DFT results

formula  space group  case  functional  volume [Å³ per atom]
Ti2Rh  I4/mmm  at 5 GPa  DFT (PBEsol)  14.5